{"compound": "pristine Cu(111)", "system": "surface Cu atom (bonded to 9 Cu, and to Sn of the adsorbate; level with the adsorbate-free surface's top heavy atom; one of 2 alike) beside intact adsorbed Sn(NMe2)4, 0.67 nm⁻² coverage", "method": "r2SCAN on r2SCAN+rVV10 geometries", "remark": "partly dissociated, with a bond stretched by over 18%; at best metastable, as a reacted form is lower", "net Bader charge of the copper atom in the ground state [e]": -0.08, "QTAIM charge of Cu in the presence of the core hole, including the hole's charge [e]": 0.41}